compound, symmetry, functional, B0 [GPa]
WBe4Cd3Sn8P16, I-4, DFT (r2SCAN), 72
AgScTe2, P-42_1m, r2SCAN+rVV10, 54
MgPd2Au, I4/mmm, DFT (r2SCAN), 141
LaWBO6, P2_1, r2SCAN+rVV10, 118
Co14Pd, P4_2/mnm, DFT (r2SCAN), 209
Nd2SnTe, I4_1/amd, DFT (r2SCAN), 55
NiGa7Si8O28, P1, DFT (r2SCAN), 128
perovskite HoScO3, -, r2SCAN+rVV10, 187
Cu4TiSe4, I-42m, r2SCAN+rVV10, 74
Cu23SnO24, P-1, r2SCAN+U, 123
NiPdAl2, P4/mmm, DFT (r2SCAN), 174
CoGa2Al6, P-62m, DFT (r2SCAN), 87